double perovskite NbInSr₂O₆ [P2₁/c] by r2SCAN -> heat of formation -2.9 eV per atom
AlGa₄In₃Sb₈ [Cm], neutral antisite Al on the Ga sublattice (AlGa) (site 3 of 4), 48-atom supercell, referenced to the pure elements by LDA (remark: doubtful: it includes the strain energy of another functional's geometry) -> energy of formation -0.1 eV
ZnCu₂GeTe₄ [I4̄], substitutional S impurity at the Te site (STe), substituted fraction x = 1/16 by r2SCAN -> substitutional energy -0.4 eV
YLaNa₂TeS₃ [Pm] by r2SCAN -> mean atomic volume 26 Å^3/atom
AlNaSe₂ [C2/c], (010) face, 4.4 Å slab by PBEsol -> ionisation energy 5.8 eV
ZnBeSi₂As₄ [C2] by PET-MAD-S 1.6 (machine-learned potential) -> heat of formation -0.3 eV per atom
HfPt2NiSi4 [Pm], neutral Hf vacancy, 32-atom cell by r2SCAN -> density of states within about 0.4 eV of the Fermi energy 0.308 states/eV per atom
Nb₂ScYO₈ [I4̄] by PBEsol -> mean atomic volume 11 Å^3/atom
Ga₆Zn₂Ba [P4/mmm] by PBEsol (remark: doubtful) -> density of states within about 0.4 eV of the Fermi energy 0.336 states/eV per atom
HfSSe [C2/m], 2D slab, 1-layer-thick film by HSE06+D3(BJ) -> calculated band gap Eg 1.4 eV
Bi₂Ge₃O₉ [P6₃/m], substitutional Be impurity at the Bi site (BeBi), substituted fraction x = 1/4 by DSH (remark: doubtful: the moment doesn't fit the electron count, so bands are partly filled on this k-mesh) -> calculated widest band gap in the vicinity of the Fermi level 5.130 eV, calculated HOMO-LUMO gap 0.000 eV, total spin moment per cell 0.500 Bohr magnetons, max. atomic spin moment ms 0.093 Bohr magnetons
MnNi2Ga3 [P4/mmm], (110) surface, 5.8 Å film by r2SCAN (remark: doubtful) -> spin polarization near the Fermi level -24.63 %